First-principles data

* GaN, silicon incorporated on the nitrogen sublattice, neutral, 1 unpaired electron, averaged over directions: PBEsol (partly with r²SCAN force constants) + T-matrix and Boltzmann transport (remark: the same calculation in r2SCAN missed its lab check; leaves out scattering by the defect's spin or reorientation; the change in the bonds probably reaches beyond the atoms calculated; from a small supercell, whose images affect the defect strongly) threshold defect concentration (lowering the lattice thermal conductivity at 300 K by 10%) 2.9e+18 cm⁻³, threshold defect concentration (lowering the lattice thermal conductivity at 300 K by 50%) 4.1e+19 cm⁻³
* ZnInGaO$_4$ in R3m, boron interstitial, ordered model, charge +3, no free-carrier scattering, averaged over directions: r²SCAN + T-matrix and Boltzmann transport (remark: this method missed its lab check on dopants that give free carriers; the defect's scattering is probably a little low; the real, disordered material conducts heat much less well) threshold defect concentration (lowering the lattice thermal conductivity at 300 K by 10%) 9.7e+18 cm⁻³, threshold defect concentration (lowering the lattice thermal conductivity at 300 K by 50%) 1.8e+20 cm⁻³